BiSbAs2 [P3m1]; r²SCAN+rVV10; atomic volume 29 A^3/atom
rhombohedral nickel carbide, (11-23) slab, spin-unpolarized; r²SCAN; E_vac − E_F 5.1 eV
SnSi4 [R-3m]; HSE06; calculated band-gap energy 0.5 eV
Heusler Ru2TaGa, (1 1 0) slab; r²SCAN; surface energy γ 2.7 J/m2
Ba2HgGe [Fm-3m]; r²SCAN; magnetization M 0.0 μB per atom
VF4 (vanadium tetrafluoride) [Pmna]; Boltzmann equation in r²SCAN+U+rVV10 (remark: without scattering by spins); κ_lat along the lowest-conductivity axis (T = 300 K, BTE, r²SCAN+U) 1.31 W/(m·K); highest-to-lowest directional LTC ratio at T = 300 K in r2SCAN+U with dispersion correction 5.2; average lattice thermal conductivity at 300 K from the Boltzmann transport equation with r2SCAN+U 4.28 W/(m·K)
V5ReSi2 [P-4m2]; isotropic Eliashberg theory in r²SCAN; superconducting critical temperature T_c from the isotropic Eliashberg equations 0.0 K
MgCdSb4 [F222], temperature: 900, bands: hse06, carriers: electrons, doping: 19; phonons at Γ and the response to a field (r²SCAN+rVV10); static dielectric constant used in AMSET 20.3; effective PO phonon energy ħω_PO 13 meV
HgV2O6 (mercury(II) metavanadate) [Cmce]; r²SCAN+D4; elastic shear modulus 20 GPa; Young's modulus of elasticity 50 GPa
BaTa2Se4 [Pbcm], temperature: 300; r²SCAN; c-axis lattice thermal conductivity at 300 K from the Boltzmann transport equation with r2SCAN 4.29 W/(m·K)
Zn4Sb2Te3 [P2_12_12]; MPB, on r²SCAN+rVV10 with the gap of HSE06; minimum pitch between two waveguides at 1550 nm 1178 nm
MgTe (magnesium telluride) [Fm-3m], (1 0 0) slab; r²SCAN+rVV10; ionisation energy 5.2 eV